{"compound": "NaCl-type CaO with 4 Sr substituted for Ca per 16 formula units", "system": "one quasi-random cell, stress-free, space group Fmm2", "method": "r²SCAN+rVV10", "remark": "not checked against measurements", "effective coordination number of Sr": 6, "largest displacement of Sr from its ideal site [Å]": 0.04, "largest displacement of O from its ideal site [Å]": 0.11}
{"compound": "antipolar Pbca phase of HfO₂ with Sr substituted on 6.25% of the cation sites and 3.12% of the O sites vacant for charge compensation", "system": "clamped to the polar phase's (111) plane at +2% biaxial strain, in its own lowest orientation, one quasi-random Hf30Sr2O62 cell", "method": "r²SCAN+rVV10", "effective coordination number of Sr": 7.2, "mean bond length of Sr [Å]": 2.532, "effective coordination number of Hf": 6.5, "mean bond length of Hf [Å]": 2.133, "effective coordination number of O": 3.2, "mean bond length of O [Å]": 2.135}